First-principles data

r2SCAN, from the optical spectrum gives Li$_{3}$SrNiBi$_{5}$ in #12 a plasma frequency ω$_{p}$ of the free electrons of 6.34 eV.